## C14 CeOs2(10-10) surface, 4.6 Å slab
GGA-PBEsol results
mean density of states in a window of roughly ±0.2 eV centred on EF: 2.623 states/eV per atom

## ScFeAl5 [P4/mmm], Mo atom occupying a Fe lattice site (Mo_{Fe}), sublattice concentration 1/4
OFR2 results
mean density of states in a window of roughly ±0.4 eV centred on EF: 0.472 states/eV per atom

## GdFe5 [P6/mmm], neutral Fe vacancy (V_{Fe}) (8-fold site), 36-atom simulation cell
GGA-PBEsol results
mean outward relaxation of the nearest neighbours around the defect: 0.015 Å
greatest distance moved by any host atom: 0.064 Å

## V2Mo2Ge3Si5 [Amm2], Ti atom occupying a vanadium lattice site (Ti_{V}) (next to 3 Ge and 7 Si), sublattice concentration 1/6
GGA-PBEsol results
ΔE_sub: -0.2 eV

## YNi4Sb2 [P42/mnm], (100) surface, 11.1 Å film
TASK results
work function: 3.7 eV

## Pd8AgZn2, slab model of the (010) surface, slab thickness of about 10 Å, indexed in the ordered cell, Pd atoms nearest the surface replaced with Ni
r²SCAN results
mean density of states in a window of roughly ±0.2 eV centred on EF: 0.625 states/eV per atom
spin polarisation of the electronic states near the Fermi level: -30.43 %
highest spin magnetic moment among all atomic sites: 1.016 μB

## Mg3Zr4 [P63/m]
GGA-PBEsol results
K0: 72 GPa

## Zr4N5 [C2/m]
r²SCAN results
a: 10.78 Å
b-axis length: 3.224 Å
c: 8.120 Å
density ρ: 6.073 g/cm³
mean nearest-neighbour (NN) spacing: 2.157 Å
lattice parameter β (conventional cell): 122.6 °

## NbIr2Cu, slab model of the (100) surface, ~8 Å thick ({110} of the parent tetragonal lattice), outermost Cu replaced by Zn
HSEsol+SOC results
mean density of states in a window of roughly ±0.2 eV centred on EF: 0.630 states/eV per atom

## CoAl2Si2(010) surface [C2/m], 3.7 Å slab
HISS results
work function: 4.7 eV

## Na4Zn2FeCuF12 [Cm]
r²SCAN results
mean density of states in a window of roughly ±0.4 eV centred on EF: 0.120 states/eV per atom
spin polarisation of the electronic states near the Fermi level: -100 %
highest spin magnetic moment among all atomic sites: 3.930 μB

## Sc3SeS2(001) surface [Immm], 5.6 Å slab
LDA results
mean density of states in a window of roughly ±0.2 eV centred on EF: 0.874 states/eV per atom

## NiSe [P-3m1], neutral Ni vacancy, 36-atom cell
HSE12s results
mean density of states in a window of roughly ±0.4 eV centred on EF: 0.604 states/eV per atom

## hafnium(IV) nitride(001) surface [C2/m], 10.8 Å slab
HSEsol results
VBM depth below vacuum: 5.9 eV

## Cd2ZnS2Te(11-20) surface [P3m1], 10.4 Å slab
GGA-PBEsol results
VBM depth below vacuum: 5.2 eV

## Rb2HOCl [P21/m], (100) surface, 12.5 Å film
TASK results
remark: doubtful: the result may have an error that comes from the set-up or the analysis
calculated lowest direct band-gap energy E_dir: 4.229 eV